{"formula": "non-crystalline InGaZnO₄", "case": "O atom (bonded to 2 In, 1 Ga and 1 Zn; 2.94 Å from the defect) at an O vacancy holding two H (charge +2; as one H on metal and a hydroxyl; the missing O was bonded to 1 In and 2 Ga; nearest metals Ga at 1.9 Å, Ga at 2.1 Å, In at 2.3 Å, Zn at 2.9 Å and Zn at 3.1 Å)", "xc": "DFT-r2SCAN", "remark": "such values missed their lab check; a learned potential made the glass; includes a lasting rearrangement of the glass", "¹⁷O QCC (C_Q) [MHz]": -1.49, "asymmetry parameter η of the electric field gradient tensor": 0.50}